## an NbOI2-type monolayer of TiOCl2, second-lowest form kept from a search in a 1×2 cell, on the polar form's lattice, space group Pmma
r²SCAN+rVV10 results
remark: not checked against measurements; only roughly relaxed, and may have returned to the polar or another known form
energy relative to the polar form: -1 meV per 8-atom cell
magnitude of the electrostatic potential step across it: 0.00 V
thickness between its outer atomic planes: 3.36 Å